{"compound": "perovskite phase of NaTaO3", "system": "(111) epitaxial film at a biaxial misfit strain of +2%, P21/c phase", "method": "r²SCAN+rVV10", "remark": "not checked against measurements", "Ta effective coordination number": 6, "maximum atomic displacement of Ta relative to its ideal position [angstrom]": 0.00, "maximum atomic displacement of O relative to its ideal position [angstrom]": 0.39}